Compound & Space group & Case & Functional & Remark & Calculated band gap E_g [eV] \\
\hline
HfTi2O & Cmmm & (100) surface, 4.6 Å film & PBEsol+DMFT & - & 0.00 \\
YScCu2Ga2 & P-3m1 & - & DFT-HSE06 & - & 0.00 \\
Ti3Nb2Ru5 & P4/mmm & (101) surface, 9.0 Å film & HISS & - & 0.00 \\
Lu2Sc2HfN4 & Cm & - & DFT-PBEsol & - & 0.00 \\
Nb4Mo & - & (110) surface slab, film thickness ~10 Å, {310}-oriented with respect to the parent cubic axes, Ni in place of the outermost Nb & DFT-PBEsol & - & 0.00 \\
Cs2SCl4Br2(1 0 1) surface & I4/mmm & thickness t = 11.9 Å & DFT-HSE06 & - & 2.91 \\
HgZn2Te3(1 0 0) surface & I-4m2 & thickness t = 6.6 Å & DFT-HSE06 & - & 2.02 \\
Fe2Ir & C2/m & - & HISS & - & 0.00 \\
Au8Al(1 0 0) surface & C2/m & thickness t = 8.8 Å & DFT-PBEsol & - & 0.00 \\
Mg2Pt3Pd8(0 1 0) surface & P-1 & thickness t = 11.8 Å & DFT-HSE06 & - & 0.00 \\
MgCuP & P4/nmm & - & DFT-PBEsol & doubtful: the gap is so narrow that the bands may be crossed or inverted & 0.08 \\
TiRhPtZn & I-4m2 & - & AM05 & - & 0.00 \\
V7Pt & I4/mmm & - & DFT-HSE06 & - & 0.00 \\
Nb5Pd4Au(1 1 0) surface & P4/mmm & thickness t = 3.9 Å & HISS & - & 0.00 \\
YMn2B2(1 0 0) surface & I4/mmm & thickness t = 5.1 Å & DFT (LDA) & - & 0.00 \\
Yb2Si2O7 & - & (110) film, about 11 Å thick, with S for the outermost O & DFT-PBEsol & - & 0.00 \\